Calculated properties

Calculations on Sc3O [R-3c] with SevenNet-0 (machine-learned potential) yield a bulk modulus K of 110 GPa.